The etch step (*O)3SiF + CF2(g) → (*O)2SiF-CF2-*O (CF2 inserting into the Si-O back bond) on low-cristobalite SiO2(101) surface with 4.9 F per 100 Å² (in-plane cell area of 1.63 nm²) was studied in HSE06-D3(BJ)//r²SCAN+rVV10, where its calculated thin-slab bandgap (before the etch step, surface states included) equals 8.23 eV, its position of the slab's highest filled level prior to reaction, with the vacuum level set to zero equals -10.3 eV, its vacuum-referenced lowest unoccupied eigenvalue of the slab prior to the step equals -2.07 eV, its calculated E_gap (thin slab, incl. surface states, TS) equals 7.66 eV and its calculated thin-slab band gap including surface states with the products adsorbed equals 7.77 eV.